{"formula": "ordered Mg0.5Cd0.25Zn0.25Te", "sg": "P3m1, no. 156", "case": "Al_Cd center, 1 in 4", "xc": "GGA-PBEsol", "a-axis lattice constant [Å]": 4.495, "c lattice constant [Å]": 14.66, "⟨d⟩ from the doped site to its 4 NNs [Å]": 2.681, "change in cell volume per atom [%]": -0.459}
{"formula": "ordered In0.6Al0.4P0.4As0.6", "sg": "Cm, no. 8", "xc": "r²SCAN", "a-axis lattice constant [Å]": 7.169, "unit-cell edge length b [Å]": 4.139, "c lattice constant [Å]": 17.05}
{"formula": "GaAl5As6", "sg": "Cm, no. 8", "xc": "r²SCAN", "a-axis lattice constant [Å]": 14.89, "unit-cell edge length b [Å]": 4.006, "c lattice constant [Å]": 9.561, "∠(a, c) of the conventional cell [°]": 105.8}
{"formula": "ordered In0.5Al0.25Ga0.25S0.25Se0.75", "sg": "P3m1, no. 156", "case": "Ge_Al center, 1 in 4", "xc": "PBE+D3(BJ)", "a-axis lattice constant [Å]": 3.861, "c lattice constant [Å]": 16.33, "⟨d⟩ from the doped site to its 4 NNs [Å]": 2.589, "change in cell volume per atom [%]": 1.157}